Calculated properties

Sc2InGa2N5 [R3m] was studied in PBEsol, where its electron effective mass m* equals 0.44 m₀.